Computed values

Calculations on ZrTiAu in Imma with revTPSS yield a density of states within about 0.2 eV of the Fermi energy of 1.333 states/eV per atom.

Calculations on Ti₂V in P3̄m1 with OFR2 yield a density of states within about 0.2 eV of the Fermi energy of 1.863 states/eV per atom and an average band velocity magnitude at E_F of 2.185 10⁵ m/s.

Calculations on V2IrC in R3m with SOGGA yield a density of states within about 0.2 eV of the Fermi energy of 0.587 states/eV per atom and an average band velocity magnitude at E_F of 3.016 10⁵ m/s.

Calculations on Ag₅Cu₃ in P4/mmm with r2SCAN+D4 yield a density of states within about 0.2 eV of the Fermi energy of 0.263 states/eV per atom.

Calculations on CoRh₂Au in I4̄m2 with PBEsol yield a density of states within about 0.2 eV of the Fermi energy of 1.741 states/eV per atom, an average band velocity magnitude at E_F of 2.244 10⁵ m/s, a spin polarization near the Fermi level of -12.12 %, an arithmetic mean of the Voigt and Reuss shear moduli of 95.93 GPa, an E_Hill of 251.8 GPa and a C11 of 306.4 GPa.

With HSE03, we obtain for IrAu₃ in I4/mmm a density of states within about 0.2 eV of the Fermi energy of 0.744 states/eV per atom and an average band velocity magnitude at E_F of 3.082 10⁵ m/s.

With TPSS, we obtain for TiZnIn₂ in P4/mmm (in the unit cell of ScZnIn₂) a density of states within about 0.2 eV of the Fermi energy of 0.415 states/eV per atom.

With PBEsol, we obtain for In₂Sn in P6₃/mmc a density of states within about 0.2 eV of the Fermi energy of 0.471 states/eV per atom.

Calculations on Ba₂MgCu in R3m (in the unit cell of Ba₂MgPd) with r2SCAN yield a density of states within about 0.2 eV of the Fermi energy of 0.865 states/eV per atom, an average band velocity magnitude at E_F of 3.655 10⁵ m/s, a Drude ħω_p (rms average over x, y and z) of 3.184 eV, an ab-plane unscreened plasma frequency of 3.354 eV, a ħω_p,c of 2.812 eV and an orientationally averaged ρλ figure of merit of 22.12 10⁻¹⁶ Ω m².

Calculations on Sc₂C in P3̄m1 ((0001) biaxial strain, ε = +1%) with MS-PBEl yield a density of states within about 0.2 eV of the Fermi energy of 0.821 states/eV per atom, an average band velocity magnitude at E_F of 2.135 10⁵ m/s, a ΔE vs. the undeformed cell of 2.392 meV/atom and an avg. in-plane stress (+ = tension) of 2.286 GPa.

Calculations on WAs₂ in C2/m ((001) biaxial strain, ε = -1%) with PBEsol yield a density of states within about 0.2 eV of the Fermi energy of 0.370 states/eV per atom, a ΔE vs. the undeformed cell of 3.349 meV/atom and an avg. in-plane stress (+ = tension) of -3.262 GPa.

Calculations on FeSi in Pm3̄m ((110) biaxial strain, ε = +1%) with HSE12s (remark: doubtful: the average over energy may be far from the value at the Fermi level itself, and can even change the other way) yield a density of states within about 0.2 eV of the Fermi energy of 0.051 states/eV per atom.